First-principles data

Si3Ge2Sn (space group P3m1, trigonal), neutral Sn-site vacancy (VSn), 24 atoms per supercell | DFT (PBEsol) | electronic density of states near the Fermi level (within about 0.4 eV) 0.270 states/eV per atom
Bi2InSbTe6 (space group Cm, monoclinic), 2D sheet, 2 monolayers | r2SCAN+D3(BJ) (remark: doubtful) | EA 4.48 eV
BaFeCoAs2 (space group I-4m2, tetragonal), Fe-site Ni (NiFe), substituted fraction x = 1/5 | DFT (PBE) | substitutional energy -0.04 eV
(0001)-oriented hcp Cu surface, film 10.6 angstroms in thickness | PET-OMat-S (machine-learned potential) | specific surface energy 1.40 J m⁻²; vs measured: Cu (Fm-3m): mean surface energy 1.72 J/m² (at melting point)
(001)-oriented rock-salt SnAs surface, film 17.1 angstroms in thickness | RPBE+D3 (remark: doubtful) | electronic density of states near the Fermi level (within about 0.2 eV) 0.496 states/eV per atom
(110)-oriented CoNiAl2 surface (space group P4/mmm, tetragonal), film 8.2 angstroms in thickness | DFT (PBE) | specific surface energy 1.76 J m⁻²
CoIr2Si6 (space group Immm, orthorhombic) | DFT (LDA) | V/N 14.1 Å^3/atom
2H-SiC (space group P63mc), (10-10) surface, 8.0 Å film, hydrogen-capped | DFT (PBEsol) | EA 2.11 eV
(001)-oriented rock-salt NbC surface (space group Fm-3m, cubic), film 17.9 angstroms in thickness | DFT (LDA) (remark: doubtful: it includes the strain energy of another functional's geometry) | specific surface energy 1.85 J m⁻²; vs measured: NbC (Fm-3m): mean surface energy 2.35 J/m²
(110)-oriented NbAs surface (space group I41md, tetragonal), film 6.1 angstroms in thickness | DFT (LDA) | workfunction 4.11 eV
(010)-oriented columbite TiO2 surface, film 8.4 angstroms in thickness | MACE-MPA-0 (machine-learned potential) | specific surface energy 0.74 J m⁻²; vs measured: TiO2 (rutile, P42/mnm): mean surface energy 2.2 J/m² (anhydrous surface)
ordered Na2Mo0.5W0.5O4 (space group F-43m, cubic) | PET-OMat-S (machine-learned potential) | GH 28.59 GPa | Young's modulus (Voigt–Reuss–Hill average) 72.41 GPa | maximum phonon frequency at Γ (simulation cell) 880.7 cm⁻¹ | alloy formation enthalpy from the Fd-3m parent compounds Na2MoO4 and Na2WO4 0.050 meV per atom